Compound; Symmetry; Case; Theory; Remark; Step-edge formation energy per repeat (Δμ at the centre of the window between the elemental limits) [meV]; Ledge energy per unit length at the centre of the chemical potential window set by the pure elements [meV/Å]; Step formation energy per period in the Ru-rich limit (μ_Ru of pure Ru) [meV]; Step formation energy per period in the Al-rich limit (μ_Al of pure Al) [meV]
RuAl; Pm-3m; step running parallel to [010] on Al-terminated (100) terraces, unreconstructed, one layer high, from the vicinal (301) surface with terraces 8.9 Å wide, lowest-energy edge termination in PBEsol at midway chemical potentials, whose least coordinated atom is Al with 6 neighbours, with 0.5 more Al atoms per period than the crystal and its terraces would have; RPBE on rescaled PBEsol geometries; the same calculation in r2SCAN+rVV10 missed its lab check; 887; 293.6; 1202; 572